HSE06 on r2SCAN+rVV10 geometries gives polar o-HfO$_2$ with 3.12% of the cations replaced by Ca and 1.56% of the O sites left vacant as compensation (uniform cation-plane-crossing switching path through Pbcm (oxygen crosses), (111) film, ε$_{biax}$ = 0%, one quasirandom Hf$_{31}$CaO$_{63}$ cell) (remark: not checked against measurements) an energy barrier to polarisation reversal, ΔE$_b$ of 193.0 meV per formula unit.